DFT results

Crystal; Space group; Functional; Result
(NH4)2CO3·H2O; Pnma; r2SCAN+rVV10; "main component Vzz of the EFG tensor at C 3.07 ×10²¹ V/m²; EFG asymmetry parameter η at the C site 0.04"
Ni4La2SbAs3; P-4m2; DFT-r2SCAN; "main component Vzz of the EFG tensor at La 2.45 ×10²¹ V/m²; EFG asymmetry parameter η at the La site 0.70; La quadrupolar coupling magnitude 12.2 MHz; highest La NQR frequency 2.48 MHz; main component Vzz of the EFG tensor at Sb -21.5 ×10²¹ V/m²; EFG asymmetry parameter η at the Sb site 0.00"
Sn3Au2Pt; R-3c; DFT-r2SCAN; "main component Vzz of the EFG tensor at Sn -7.38 ×10²¹ V/m²; EFG asymmetry parameter η at the Sn site 0.10"
KNaGeO3; Pna21; DFT-r2SCAN; "main component Vzz of the EFG tensor at K 0.73 ×10²¹ V/m²; EFG asymmetry parameter η at the K site 0.91; K quadrupolar coupling magnitude 1.07 MHz; highest K NQR frequency 0.601 MHz; main component Vzz of the EFG tensor at Na 0.63 ×10²¹ V/m²; EFG asymmetry parameter η at the Na site 0.74"
Pd3AgTe6; R3; r2SCAN+rVV10; "main component Vzz of the EFG tensor at Ag 3.71 ×10²¹ V/m²; EFG asymmetry parameter η at the Ag site 0.00"
Zr2ZnSb; P21/m; DFT-r2SCAN; "main component Vzz of the EFG tensor at Zn -3.68 ×10²¹ V/m²; EFG asymmetry parameter η at the Zn site 0.07; Zn quadrupolar coupling magnitude 10.9 MHz; highest Zn NQR frequency 3.26 MHz; main component Vzz of the EFG tensor at Sb -5.21 ×10²¹ V/m²; EFG asymmetry parameter η at the Sb site 0.39"
In2Pt4Ba3; C2/m; DFT-r2SCAN; "main component Vzz of the EFG tensor at In -7.41 ×10²¹ V/m²; EFG asymmetry parameter η at the In site 0.90; In quadrupolar coupling magnitude 138 MHz; highest In NQR frequency 21.4 MHz"
HfRhCa2O6; P2_1/c; DFT-r2SCAN; "main component Vzz of the EFG tensor at Hf 6.75 ×10²¹ V/m²; EFG asymmetry parameter η at the Hf site 0.94; Hf quadrupolar coupling magnitude 550 MHz; highest Hf NQR frequency 107 MHz"
Sc3P2Se; P-3m1; DFT-r2SCAN; "main component Vzz of the EFG tensor at P 0.30 ×10²¹ V/m²; EFG asymmetry parameter η at the P site 0.00; main component Vzz of the EFG tensor at Se 1.38 ×10²¹ V/m²; EFG asymmetry parameter η at the Se site 0.00"
VRb4F6; R-3c; r2SCAN+U; "main component Vzz of the EFG tensor at V 0.102 ×10²¹ V/m²; EFG asymmetry parameter η at the V site 0.00; V quadrupolar coupling magnitude 0.128 MHz; highest V NQR frequency 0.027 MHz; main component Vzz of the EFG tensor at F 4.14 ×10²¹ V/m²; EFG asymmetry parameter η at the F site 0.16"
Ca5Ba; Cmmm; DFT-r2SCAN; "main component Vzz of the EFG tensor at Ba 0.64 ×10²¹ V/m²; EFG asymmetry parameter η at the Ba site 0.70; Ba quadrupolar coupling magnitude 3.64 MHz; highest Ba NQR frequency 1.96 MHz"
PdLi2I6; P-31m; r2SCAN+rVV10; "main component Vzz of the EFG tensor at Li 0.005 ×10²¹ V/m²; EFG asymmetry parameter η at the Li site 0.00; Li quadrupolar coupling magnitude 0.0050 MHz; highest Li NQR frequency 0.0025 MHz; main component Vzz of the EFG tensor at I 76.6 ×10²¹ V/m²; EFG asymmetry parameter η at the I site 0.12"
TlSe-type TlInS2; I4/mcm; r2SCAN+rVV10; "main component Vzz of the EFG tensor at Tl 2.35 ×10²¹ V/m²; EFG asymmetry parameter η at the Tl site 0.00; main component Vzz of the EFG tensor at In -6.05 ×10²¹ V/m²; EFG asymmetry parameter η at the In site 0.00; In quadrupolar coupling magnitude 113 MHz; highest In NQR frequency 18.8 MHz"
Sr2SnO8H8; P2_1/c; DFT-r2SCAN; "main component Vzz of the EFG tensor at Sr -5.89 ×10²¹ V/m²; EFG asymmetry parameter η at the Sr site 0.40; Sr quadrupolar coupling magnitude 43.5 MHz; highest Sr NQR frequency 7.15 MHz; main component Vzz of the EFG tensor at Sn -4.02 ×10²¹ V/m²; EFG asymmetry parameter η at the Sn site 0.94"
ZnMgGeO4; P4_122; DFT-r2SCAN; "main component Vzz of the EFG tensor at Mg 1.02 ×10²¹ V/m²; EFG asymmetry parameter η at the Mg site 0.05; Mg quadrupolar coupling magnitude 4.92 MHz; highest Mg NQR frequency 1.48 MHz; main component Vzz of the EFG tensor at Zn 3.09 ×10²¹ V/m²; EFG asymmetry parameter η at the Zn site 0.04"
PdHf2; I4/mmm; DFT-r2SCAN; "main component Vzz of the EFG tensor at Hf 7.99 ×10²¹ V/m²; EFG asymmetry parameter η at the Hf site 0.00; Hf quadrupolar coupling magnitude 651 MHz; highest Hf NQR frequency 139 MHz"
TiHfCaSrO6; F-43m; DFT-r2SCAN; "main component Vzz of the EFG tensor at Sr 0.00 ×10²¹ V/m²; main component Vzz of the EFG tensor at Ca 0.00 ×10²¹ V/m²; main component Vzz of the EFG tensor at Hf 0.00 ×10²¹ V/m²; main component Vzz of the EFG tensor at Ti 0.00 ×10²¹ V/m²; main component Vzz of the EFG tensor at O 0.83 ×10²¹ V/m²; EFG asymmetry parameter η at the O site 0.03"
SnTi5Si2; I4/mcm; DFT-r2SCAN; "main component Vzz of the EFG tensor at Sn 4.26 ×10²¹ V/m²; EFG asymmetry parameter η at the Sn site 0.00; main component Vzz of the EFG tensor at Si 2.31 ×10²¹ V/m²; EFG asymmetry parameter η at the Si site 0.26"
Zn2Cu3V; P4/mmm; DFT-r2SCAN; "main component Vzz of the EFG tensor at V 0.37 ×10²¹ V/m²; EFG asymmetry parameter η at the V site 0.00; V quadrupolar coupling magnitude 0.467 MHz; highest V NQR frequency 0.100 MHz; main component Vzz of the EFG tensor at Zn -0.93 ×10²¹ V/m²; EFG asymmetry parameter η at the Zn site 0.00"
Sn2PtPdSr; I-4m2; DFT-r2SCAN; "main component Vzz of the EFG tensor at Sr -2.58 ×10²¹ V/m²; EFG asymmetry parameter η at the Sr site 0.00; Sr quadrupolar coupling magnitude 19.1 MHz; highest Sr NQR frequency 3.18 MHz; main component Vzz of the EFG tensor at Pd 1.75 ×10²¹ V/m²; EFG asymmetry parameter η at the Pd site 0.00"
BaZnCO3F2; P6_3/m; DFT-r2SCAN; "main component Vzz of the EFG tensor at Ba 3.72 ×10²¹ V/m²; EFG asymmetry parameter η at the Ba site 0.00; Ba quadrupolar coupling magnitude 21.2 MHz; highest Ba NQR frequency 10.6 MHz; main component Vzz of the EFG tensor at Zn -2.49 ×10²¹ V/m²; EFG asymmetry parameter η at the Zn site 0.00"
AuInP2; C2/m; DFT-r2SCAN; "main component Vzz of the EFG tensor at In 4.06 ×10²¹ V/m²; EFG asymmetry parameter η at the In site 0.37; In quadrupolar coupling magnitude 75.9 MHz; highest In NQR frequency 12.5 MHz; main component Vzz of the EFG tensor at P -4.91 ×10²¹ V/m²; EFG asymmetry parameter η at the P site 0.86"
MgSrBaSbAs; Cmc2_1; r2SCAN+rVV10; "main component Vzz of the EFG tensor at Ba 8.54 ×10²¹ V/m²; EFG asymmetry parameter η at the Ba site 0.86; Ba quadrupolar coupling magnitude 48.8 MHz; highest Ba NQR frequency 27.2 MHz; main component Vzz of the EFG tensor at Sr 4.48 ×10²¹ V/m²; EFG asymmetry parameter η at the Sr site 0.47"
AgBa; Cmcm; DFT-r2SCAN; "main component Vzz of the EFG tensor at Ba 2.99 ×10²¹ V/m²; EFG asymmetry parameter η at the Ba site 0.36; Ba quadrupolar coupling magnitude 17.1 MHz; highest Ba NQR frequency 8.72 MHz; main component Vzz of the EFG tensor at Ag 5.15 ×10²¹ V/m²; EFG asymmetry parameter η at the Ag site 0.69"